When the first intermediate in the aqueous cleavage of the Si-N bond of Si(NH2)2F-NHSiH3 (a cluster model of silicon nitride) by water (helped by ethylenediamine) (3 further explicit waters, etchant at 1 mol/L, associative path; at this point: adduct) is calculated with B3LYP-D4/C-PCM, the Si–N(leaving group) distance is 1.744 Å, the interatomic distance between Si and O in the new bond is 1.907 Å and the new bond–leaving group bond angle is 90 degrees.
When the first transition state in the aqueous cleavage of the Si-N bond of Si(NHSiH3)3-NH2 (a cluster model of silicon nitride) by water (helped by H2PO4⁻) (3 further explicit waters, etchant at 1 mol/L, associative path; at this point: Si-O forms and H transfer) is calculated with B3LYP-D4/C-PCM, the Si–N(leaving group) distance is 1.880 Å, the magnitude of the imaginary wavenumber is 609 cm⁻¹, the internuclear distance of the nascent Si–O bond is 1.979 Å and the angle θ between the incipient bond and the bond to the leaving group (LG) is 80 degrees.